With hybrid DFT (HSE06), we obtain for a Si dopant on an In site (site 2 of 3) in Ca2AgIn8 [P4/mmm, #123] (1 in every 32 substituted) a mean density of states in a window of roughly ±0.4 eV centred on EF of 0.375 states/eV per atom. With AM05, we obtain for BaCa2La3Ge3Sn3 [C2, #5] (remark: doubtful: it includes the strain energy of another functional's geometry) a ΔEf of -0.70 eV atom⁻¹.